{"compound": "SiO2(101) (α-cristobalite, single SiOH: 4.9 nm⁻²)", "system": "C atom (in C5H15N2O3Sn; bonded to 3 H and N; one of 4 alike) of the adsorbed product of the step O-SnMe(NMe2)2* + O3 → O-Sn(NMe2)2(OOOMe)* (earlier: SnMe(NMe2)3 binds at O-H and loses NMe2 as HNMe2), adsorbate coverage of 0.61 per nm²", "method": "PBEsol ΔSCF on r2SCAN+rVV10 geometries", "remark": "not checked against measurements; the product may have lower forms", "core-level C 1s binding-energy shift (relative to C bonded to 3 H and N in gaseous SnMe(NMe2)3) [eV]": 0.50}
{"compound": "bare Pd(111) slab", "system": "C atom (bonded to 3 H and C; one of 2 alike) of intact adsorbed iPrOH, adsorbate coverage of 0.95 per nm²", "method": "RPBE ΔSCF on r2SCAN+rVV10 geometries", "remark": "not checked against measurements", "core-level C 1s binding-energy shift (relative to C bonded to 3 H and C in gaseous iPrOH, a mean over 2 such atoms, after adding the adsorbate-free surface's work function) [eV]": -1.23}